Relaxed structures from a DFT study of SiH2Cl adsorbed on Co/Si-terminated CoSi(100) precovered with 3.4 CH2CHCH2 per nm²

They can include metastable forms and reference structures, such as a clean host or a free molecule. Learned potentials proposed many of the starting structures, and made any amorphous part.

A slab (C12ClCo48H22Si49), relaxed in rev-vdW-DF2 with the first 48 atoms held:
132
Lattice="12.4992 0 0 -3.1248 9.3744 0 0 0 25" pbc="T T F"
Co 0 2.219 6
Co 6.25 2.219 6
Co 3.125 5.344 6
Co 9.374 5.344 6
Co 0 8.469 6
Co 6.25 8.469 6
Si 0.983 0 6.055
Si 7.232 0 6.055
Si 4.107 3.125 6.055
Si 10.357 3.125 6.055
Si 0.983 6.25 6.055
Si 7.232 6.25 6.055
Si 4.687 0.58 6.874
Si 10.937 0.58 6.874
Co 2.468 1.562 6.929
Co 8.718 1.562 6.929
Si 1.562 3.704 6.874
Si 7.812 3.704 6.874
Co -0.657 4.687 6.929
Co 5.593 4.687 6.929
Si -1.562 6.829 6.874
Si 4.687 6.829 6.874
Co 2.468 7.812 6.929
Co 8.718 7.812 6.929
Co 4.687 2.468 8.21
Co 10.937 2.468 8.21
Co 1.562 5.593 8.21
Co 7.812 5.593 8.21
Co -1.562 8.718 8.21
Co 4.687 8.718 8.21
Si 0.58 1.562 8.264
Si 6.829 1.562 8.264
Si 3.704 4.687 8.264
Si 9.954 4.687 8.264
Si 0.58 7.812 8.264
Si 6.829 7.812 8.264
Co 5.344 0 9.139
Co 11.594 0 9.139
Si 3.125 0.983 9.084
Si 9.374 0.983 9.084
Co 2.219 3.125 9.139
Co 8.469 3.125 9.139
Si 0 4.107 9.084
Si 6.25 4.107 9.084
Co -0.906 6.25 9.139
Co 5.344 6.25 9.139
Si 3.125 7.232 9.084
Si 9.374 7.232 9.084
Co 0.022 2.225 10.422
Co 6.253 2.237 10.418
Co 3.151 5.354 10.415
Co 9.392 5.357 10.416
Co 0.016 8.487 10.42
Co 6.267 8.461 10.414
Si 4.109 3.121 10.511
Si 10.362 3.137 10.476
Si 7.235 6.236 10.501
Si 0.987 6.267 10.474
Si -2.131 9.369 10.501
Si 4.09 9.361 10.471
Si 4.698 0.559 11.326
Si 10.963 0.581 11.271
Co 8.71 1.552 11.264
Si 1.601 3.693 11.3
Si 7.84 3.667 11.317
Co -0.665 4.694 11.317
Si -1.552 6.808 11.346
Si 4.71 6.764 11.312
Co 8.714 7.796 11.345
Co 2.48 1.539 11.403
Co 5.62 4.635 11.405
Co 2.454 7.788 11.38
Co 1.623 5.604 12.54
Co 4.658 8.636 12.536
Co 4.71 2.445 12.6
Co 11.059 2.497 12.619
Co 7.856 5.527 12.59
Co -1.558 8.665 12.595
Si 0.642 1.496 12.829
Si 6.837 1.548 12.849
Si 9.963 4.736 12.815
Si 6.852 7.72 12.82
Si 3.737 4.645 12.878
Si 0.576 7.775 12.884
Si 9.325 0.733 13.235
Co 11.482 0.013 13.424
Si 0.127 4.057 13.381
Co 8.645 2.921 13.496
Co 2.182 3.09 13.518
Co 5.418 6.133 13.482
Co 2.274 9.299 13.471
Si 3.249 0.857 13.636
Co -0.835 6.066 13.592
Si 3.247 7.082 13.608
Si 9.362 7.246 13.613
Si 6.446 3.928 13.663
Si 10.448 2.479 14.758
H 8.755 2.979 15.07
C 5.986 0.4 15.409
C 1.802 2.226 15.402
C 5.922 6.718 15.405
C 2.103 8.595 15.442
H 7.073 0.357 15.52
C 2.603 0.962 15.459
C 2.439 3.471 15.526
C 6.099 4.187 15.539
C 5.312 5.458 15.485
C -1.862 5.992 15.479
H 7 6.789 15.522
C 9.558 7.016 15.51
C 2.727 7.24 15.461
H 0.732 2.154 15.619
H 10.299 4.968 15.638
C -0.505 6.285 15.627
H 1.994 0.087 15.721
H 5.531 1.336 15.737
H 2.011 6.458 15.727
H 5.384 7.624 15.686
Cl 10.938 0.574 15.831
H 11.067 3.295 15.85
H 3.5 3.48 15.777
H 4.266 5.398 15.78
H 1.072 8.663 15.78
H 1.878 4.346 15.856
H -0.218 7.302 15.896
H -2.6 7.974 15.93
H 5.555 3.359 16.014
H 7.072 4.309 16.04
H 0.168 5.501 15.976
H 8.679 6.677 16.072
H 3.426 1.06 16.186
H 3.572 7.199 16.161

A slab (C12ClCo48H22Si49), relaxed in rev-vdW-DF2 with the first 48 atoms held:
132
Lattice="12.4992 0 0 -3.1248 9.3744 0 0 0 25" pbc="T T F"
Co 0 2.219 6
Co 6.25 2.219 6
Co 3.125 5.344 6
Co 9.374 5.344 6
Co 0 8.469 6
Co 6.25 8.469 6
Si 0.983 0 6.055
Si 7.232 0 6.055
Si 4.107 3.125 6.055
Si 10.357 3.125 6.055
Si 0.983 6.25 6.055
Si 7.232 6.25 6.055
Si 4.687 0.58 6.874
Si 10.937 0.58 6.874
Co 2.468 1.562 6.929
Co 8.718 1.562 6.929
Si 1.562 3.704 6.874
Si 7.812 3.704 6.874
Co -0.657 4.687 6.929
Co 5.593 4.687 6.929
Si -1.562 6.829 6.874
Si 4.687 6.829 6.874
Co 2.468 7.812 6.929
Co 8.718 7.812 6.929
Co 4.687 2.468 8.21
Co 10.937 2.468 8.21
Co 1.562 5.593 8.21
Co 7.812 5.593 8.21
Co -1.562 8.718 8.21
Co 4.687 8.718 8.21
Si 0.58 1.562 8.264
Si 6.829 1.562 8.264
Si 3.704 4.687 8.264
Si 9.954 4.687 8.264
Si 0.58 7.812 8.264
Si 6.829 7.812 8.264
Co 5.344 0 9.139
Co 11.594 0 9.139
Si 3.125 0.983 9.084
Si 9.374 0.983 9.084
Co 2.219 3.125 9.139
Co 8.469 3.125 9.139
Si 0 4.107 9.084
Si 6.25 4.107 9.084
Co -0.906 6.25 9.139
Co 5.344 6.25 9.139
Si 3.125 7.232 9.084
Si 9.374 7.232 9.084
Co 0.006 2.22 10.429
Co 6.25 2.233 10.409
Co 3.147 5.349 10.424
Co 9.401 5.355 10.419
Co 0.018 8.482 10.427
Co 6.267 8.459 10.414
Si 4.112 3.142 10.487
Si 10.359 3.138 10.495
Si 7.237 6.239 10.493
Si 0.99 6.265 10.488
Si -2.134 9.364 10.494
Si 4.094 9.359 10.466
Si 4.708 0.575 11.294
Si 10.954 0.584 11.277
Co 8.71 1.548 11.267
Si 1.578 3.7 11.292
Si 7.833 3.666 11.304
Co -0.648 4.689 11.345
Si -1.548 6.813 11.343
Si 4.708 6.774 11.311
Co 8.719 7.797 11.348
Co 2.451 1.589 11.381
Co 5.616 4.648 11.389
Co 2.452 7.795 11.391
Co 4.649 8.647 12.539
Co 4.702 2.475 12.568
Co 1.625 5.55 12.573
Co 7.846 5.521 12.569
Co -1.563 8.679 12.61
Co 11.068 2.515 12.674
Si 0.61 1.487 12.786
Si 6.82 1.55 12.824
Si 9.959 4.744 12.822
Si 6.848 7.721 12.818
Si 3.745 4.638 12.871
Si 0.6 7.759 12.876
Si 9.332 0.735 13.245
Si 3.218 0.849 13.432
Co 8.363 9.368 13.432
Co 8.606 2.924 13.477
Si 0.099 4.064 13.461
Co 5.409 6.151 13.479
Co 2.21 9.349 13.484
Si 6.426 3.94 13.643
Co -0.835 6.126 13.568
Si 3.24 7.1 13.609
Si 9.338 7.227 13.617
Co 2.22 3.003 13.703
Si 10.351 2.539 14.786
H 8.609 2.993 15.03
C 5.999 0.459 15.389
C 2.655 1.629 15.4
C 5.934 6.724 15.399
H 7.088 0.41 15.469
C 1.256 3.632 15.494
C 6.045 4.185 15.516
C 5.291 5.477 15.469
C -1.72 6.09 15.502
C 9.4 6.672 15.463
H 7.011 6.777 15.534
C -0.595 6.919 15.463
C 2.772 7.31 15.473
H -0.756 7.999 15.484
C 2.114 8.654 15.457
C 2.557 3.059 15.619
H 8.647 5.894 15.642
H 1.761 1.044 15.651
H 5.571 1.402 15.73
H 5.416 7.641 15.681
Cl 11.049 0.625 15.793
H 3.578 1.19 15.797
H 0.416 3 15.807
H 1.147 4.683 15.768
H 4.245 5.447 15.777
H 2.109 6.507 15.815
H 1.098 8.714 15.845
H -1.609 5.092 15.926
H 0.331 6.576 15.917
H 10.772 3.323 15.981
H 5.469 3.365 15.966
H 3.408 3.632 15.981
H 7.005 4.267 16.052
H 3.649 7.316 16.133
H 9.26 7.492 16.187

A slab (C12ClCo48H22Si49), relaxed in rev-vdW-DF2 with the first 48 atoms held:
132
Lattice="12.4992 0 0 -3.1248 9.3744 0 0 0 25" pbc="T T F"
Co 0 2.219 6
Co 6.25 2.219 6
Co 3.125 5.344 6
Co 9.374 5.344 6
Co 0 8.469 6
Co 6.25 8.469 6
Si 0.983 0 6.055
Si 7.232 0 6.055
Si 4.107 3.125 6.055
Si 10.357 3.125 6.055
Si 0.983 6.25 6.055
Si 7.232 6.25 6.055
Si 4.687 0.58 6.874
Si 10.937 0.58 6.874
Co 2.468 1.562 6.929
Co 8.718 1.562 6.929
Si 1.562 3.704 6.874
Si 7.812 3.704 6.874
Co -0.657 4.687 6.929
Co 5.593 4.687 6.929
Si -1.562 6.829 6.874
Si 4.687 6.829 6.874
Co 2.468 7.812 6.929
Co 8.718 7.812 6.929
Co 4.687 2.468 8.21
Co 10.937 2.468 8.21
Co 1.562 5.593 8.21
Co 7.812 5.593 8.21
Co -1.562 8.718 8.21
Co 4.687 8.718 8.21
Si 0.58 1.562 8.264
Si 6.829 1.562 8.264
Si 3.704 4.687 8.264
Si 9.954 4.687 8.264
Si 0.58 7.812 8.264
Si 6.829 7.812 8.264
Co 5.344 0 9.139
Co 11.594 0 9.139
Si 3.125 0.983 9.084
Si 9.374 0.983 9.084
Co 2.219 3.125 9.139
Co 8.469 3.125 9.139
Si 0 4.107 9.084
Si 6.25 4.107 9.084
Co -0.906 6.25 9.139
Co 5.344 6.25 9.139
Si 3.125 7.232 9.084
Si 9.374 7.232 9.084
Co 0.01 2.236 10.424
Co 6.274 2.224 10.413
Co 3.137 5.34 10.404
Co 9.404 5.361 10.415
Co 0.011 8.479 10.415
Co 6.273 8.497 10.416
Si 0.975 0 10.5
Si 7.239 -0.001 10.497
Si 4.109 3.119 10.478
Si 10.356 3.121 10.513
Si 0.977 6.235 10.483
Si 7.242 6.27 10.469
Si 4.706 0.561 11.277
Si 10.951 0.567 11.331
Si 1.58 3.667 11.312
Si 7.841 3.697 11.297
Co 5.591 4.69 11.288
Si -1.54 6.797 11.321
Si 4.694 6.8 11.313
Co 2.475 7.755 11.305
Co 2.472 1.535 11.376
Co 8.714 1.546 11.412
Co -0.649 4.651 11.4
Co 8.718 7.79 11.382
Co 7.859 5.605 12.534
Co 4.734 2.473 12.562
Co 10.954 2.455 12.606
Co 1.593 5.549 12.554
Co -1.547 8.682 12.573
Co 4.711 8.65 12.56
Si 6.853 1.534 12.846
Si 3.719 4.708 12.777
Si 0.605 7.756 12.811
Si 6.833 7.783 12.836
Si 0.592 1.553 12.867
Si 9.975 4.66 12.871
Co 2.239 9.299 13.32
Si 6.32 4.058 13.37
Si 3.243 0.781 13.493
Co 2.346 3.038 13.48
Co 8.408 3.117 13.519
Co 5.379 6.115 13.55
Co -0.835 6.16 13.484
Co 8.492 9.306 13.486
Si 9.468 0.878 13.624
Si 0.167 3.964 13.649
Si 9.506 7.1 13.6
Si 3.162 7.172 13.598
H 2.54 3.564 14.961
C 8.753 0.939 15.431
Si 2.771 1.967 15.438
C 8.025 2.247 15.404
C -0.336 6.73 15.424
C 8.863 7.153 15.42
C 8.178 8.479 15.402
C 12.037 0.296 15.469
C 8.73 3.453 15.528
C -0.176 4.196 15.534
C 5.381 5.372 15.512
C -0.95 5.471 15.487
C 4.815 6.662 15.475
C 3.33 6.912 15.505
H 8.068 0.099 15.603
H 0.613 0.226 15.64
H 6.953 2.234 15.616
H 8.165 6.329 15.604
H 0.745 6.803 15.554
H 4.728 4.515 15.69
H -0.886 7.631 15.703
H 7.122 8.494 15.668
H 11.574 1.219 15.821
H 9.797 3.404 15.752
H 10.499 5.413 15.766
H 2.772 6.022 15.837
H 5.448 7.503 15.763
H 8.224 4.349 15.886
H 6.386 5.261 15.926
H -0.723 3.365 15.998
H 0.79 4.312 16.049
H 3.045 7.778 16.122
H 9.532 0.936 16.21
H 9.662 7.127 16.176
H 1.732 1.768 16.486
Cl 4.49 2.131 16.653

A slab (C12Co48H20Si48), relaxed in rev-vdW-DF2 with the first 48 atoms held:
128
Lattice="12.4992 0 0 -3.1248 9.3744 0 0 0 25" pbc="T T F"
Co 0 2.219 6
Co 6.25 2.219 6
Co 3.125 5.344 6
Co 9.374 5.344 6
Co 0 8.469 6
Co 6.25 8.469 6
Si 0.983 0 6.055
Si 7.232 0 6.055
Si 4.107 3.125 6.055
Si 10.357 3.125 6.055
Si 0.983 6.25 6.055
Si 7.232 6.25 6.055
Si 4.687 0.58 6.874
Si 10.937 0.58 6.874
Co 2.468 1.562 6.929
Co 8.718 1.562 6.929
Si 1.562 3.704 6.874
Si 7.812 3.704 6.874
Co -0.657 4.687 6.929
Co 5.593 4.687 6.929
Si -1.562 6.829 6.874
Si 4.687 6.829 6.874
Co 2.468 7.812 6.929
Co 8.718 7.812 6.929
Co 4.687 2.468 8.21
Co 10.937 2.468 8.21
Co 1.562 5.593 8.21
Co 7.812 5.593 8.21
Co -1.562 8.718 8.21
Co 4.687 8.718 8.21
Si 0.58 1.562 8.264
Si 6.829 1.562 8.264
Si 3.704 4.687 8.264
Si 9.954 4.687 8.264
Si 0.58 7.812 8.264
Si 6.829 7.812 8.264
Co 5.344 0 9.139
Co 11.594 0 9.139
Si 3.125 0.983 9.084
Si 9.374 0.983 9.084
Co 2.219 3.125 9.139
Co 8.469 3.125 9.139
Si 0 4.107 9.084
Si 6.25 4.107 9.084
Co -0.906 6.25 9.139
Co 5.344 6.25 9.139
Si 3.125 7.232 9.084
Si 9.374 7.232 9.084
Co 0.024 2.227 10.42
Co 6.254 2.234 10.419
Co 3.153 5.364 10.419
Co 9.394 5.35 10.403
Co 0.017 8.49 10.424
Co 6.259 8.461 10.409
Si 4.107 3.124 10.508
Si 10.36 3.126 10.482
Si 7.23 6.236 10.494
Si 0.99 6.272 10.476
Si -2.138 9.367 10.504
Si 4.096 9.364 10.488
Si 4.699 0.562 11.331
Si 10.943 0.568 11.275
Co 8.733 1.512 11.285
Si 1.6 3.696 11.299
Si 7.825 3.67 11.29
Co -0.662 4.691 11.306
Si -1.554 6.795 11.348
Si 4.712 6.799 11.319
Co 8.723 7.766 11.317
Co 2.468 1.54 11.407
Co 5.609 4.654 11.39
Co 2.467 7.792 11.39
Co 1.617 5.604 12.543
Co 4.696 2.453 12.595
Co 10.997 2.49 12.585
Co 7.869 5.55 12.567
Co -1.551 8.659 12.586
Co 4.712 8.7 12.566
Si 0.619 1.522 12.837
Si 6.839 1.553 12.841
Si 9.981 4.698 12.841
Si 6.854 7.785 12.815
Si 3.734 4.66 12.863
Si 0.577 7.777 12.872
Co 8.538 3.018 13.339
Co 8.443 9.346 13.34
Si 9.468 0.901 13.428
Si 0.103 4.033 13.369
Co 2.182 3.095 13.519
Co 5.43 6.167 13.469
Co 2.269 9.308 13.478
Si 3.241 0.859 13.63
Si 6.415 3.963 13.614
Co -0.82 6.057 13.586
Si 3.269 7.114 13.606
Si 9.388 7.201 13.603
C 5.957 0.399 15.428
C 2.567 0.948 15.449
C 1.786 2.226 15.402
C 5.933 6.745 15.396
C 2.094 8.581 15.445
H 7.044 0.374 15.541
C 2.444 3.46 15.53
C 6.177 4.197 15.527
C 5.379 5.46 15.478
C -1.84 5.878 15.462
C 9.515 6.841 15.503
H 7.006 6.878 15.506
C 2.733 7.232 15.456
H 0.709 2.173 15.594
H 10.409 4.821 15.597
C -0.51 6.283 15.614
H 1.939 0.076 15.676
H 4.327 5.366 15.745
H 2.017 6.441 15.697
H 5.35 7.62 15.682
H 5.483 1.325 15.757
H 3.507 3.451 15.781
H 1.055 8.632 15.764
H 1.899 4.344 15.861
H -0.313 7.32 15.889
H 5.649 3.37 16.019
H 7.168 4.322 15.992
H 0.227 5.559 15.961
H 8.624 6.388 15.952
H 9.763 7.764 16.05
H 3.377 1.015 16.193
H 3.568 7.181 16.168
